6-cation-layer rutile (P42/mnm) TiO2(110) slab in vacuum, 1 Al (on Ti) + 1 H (interstitial) per 38 Å² 2×1 cell, clean faces, dopants at the film centre
functional: r2SCAN on r2SCAN+rVV10 geometries
remark: not checked against measurements
solution energy (taking up corundum and H2O and giving off rutile TiO2): 0.065 eV per Al
magnitude of the change on doping in the vacuum-level step: 0.20 eV